| Formula | Symmetry | Case | Functional | Remark | Result | experiment |
|---|---|---|---|---|---|---|
| monoclinic MnFe$_{2}$Ni$_{3}$ | No. 12 | - | DFT (r2SCAN) | - | cell parameter a 8.252 angstrom; b-axis length 2.582 angstrom; length of lattice vector c 7.169 angstrom; ρ 8.140 g/cc; mean nearest-neighbour distance 2.500 angstrom; lattice angle β of the conventional cell 113.7 deg | - |
| tetragonal Ti$_{2}$TaFe | No. 123 | - | DFT (r2SCAN) | - | cell parameter a 2.971 angstrom; length of lattice vector c 6.862 angstrom | - |
| tetragonal TaRu$_{2}$In | No. 123 | zinc-for-indium substitution, substitution level 1/8 | DFT (r2SCAN) | - | cell parameter a 3.172 angstrom; length of lattice vector c 6.325 angstrom; average nearest-neighbor distance at the 14-coordinate dopant site 2.933 angstrom; change in average atomic volume -1.116 % | - |
| tetragonal Ru$_{2}$PtGa$_{4}$ | No. 139 | nickel-for-platinum substitution, substitution level 1/4 | DFT (r2SCAN) | - | cell parameter a 5.912 angstrom; length of lattice vector c 5.999 angstrom; average nearest-neighbor distance at the 8-coordinate dopant site 2.476 angstrom; change in average atomic volume -1.530 % | - |
| Ti3MnRh4 | P4/mmm | - | DFT (PBEsol) | not the ground state | cell parameter a 4.146 angstrom; length of lattice vector c 6.597 angstrom | - |
| tetragonal Ra$_{2}$TeF$_{2}$ | No. 139 | - | DFT (r2SCAN) | - | cell parameter a 4.506 angstrom; length of lattice vector c 14.41 angstrom; ρ 7.011 g/cc; mean nearest-neighbour distance 2.946 angstrom; shortest interatomic distance 2.735 angstrom | - |
| tetragonal V$_{2}$NiCu | No. 123 | - | DFT (r2SCAN) | - | cell parameter a 2.503 angstrom; length of lattice vector c 7.614 angstrom | - |
| monoclinic zinc molybdate (ZnMoO$_{4}$) | No. 13 | selenium-for-molybdenum substitution, substitution level 1/4 | hybrid DFT (HSE06) | - | cell parameter a 4.672 angstrom; b-axis length 5.699 angstrom; length of lattice vector c 4.832 angstrom; average nearest-neighbor distance at the 4-coordinate dopant site 1.752 angstrom; change in average atomic volume -2.501 % | - |
| SrCO3 | Imm2 | B substituting for C, 1 in 8 | hybrid DFT (HSE06) | - | cell parameter a 3.865 angstrom; b-axis length 6.908 angstrom; length of lattice vector c 5.209 angstrom; average nearest-neighbor distance at the 3-coordinate dopant site 1.350 angstrom; change in average atomic volume 0.582 % | - |
| tetragonal Ti$_{3}$Ag$_{4}$ | No. 139 | - | DFT (PBEsol) | - | cell parameter a 3.303 angstrom; length of lattice vector c 21.08 angstrom; ρ 8.305 g/cc; mean nearest-neighbour distance 2.765 angstrom; mean separation ⟨d⟩ between silver and its 10 closest neighbors 2.821 angstrom | - |
| monoclinic Cd$_{2}$Zn$_{2}$STe$_{3}$ | No. 6 | - | DFT (r2SCAN) | - | cell parameter a 7.142 angstrom; b-axis length 4.350 angstrom; length of lattice vector c 7.536 angstrom | - |
| SnGe | Cm | - | DFT (r2SCAN) | - | cell parameter a 14.36 angstrom; b-axis length 4.325 angstrom; length of lattice vector c 6.140 angstrom | - |
| hexagonal silica (SiO$_{2}$) | No. 182 | - | hybrid DFT (HSE06) | - | cell parameter a 5.092 angstrom; length of lattice vector c 8.552 angstrom | a = 5.01 Å (β-tridymite (intermediate)) |
| BaGd2CoO5 | Immm | Ni substituting for Co, 1 in 4 | DFT (PBEsol) | - | cell parameter a 3.700 angstrom; b-axis length 5.771 angstrom; length of lattice vector c 11.44 angstrom; average nearest-neighbor distance at the 2-coordinate dopant site 1.873 angstrom; change in average atomic volume -0.134 % | - |
| Pt2CuAl | P4/mmm | Mn substituting for Cu, 1 in 8 | DFT (PBEsol) | - | cell parameter a 3.947 angstrom; length of lattice vector c 3.513 angstrom; average nearest-neighbor distance at the 12-coordinate dopant site 2.705 angstrom; change in average atomic volume 0.540 % | - |
| tetragonal Fe$_{7}$Al | No. 139 | - | DFT (PBEsol) | - | cell parameter a 3.954 angstrom; length of lattice vector c 11.31 angstrom | - |